Calculated properties

At the r2SCAN+D3(BJ) level, rhombohedral MgRhF6 (#148) shows a largest atomic spin magnetic moment of 0.636 Bohr magnetons.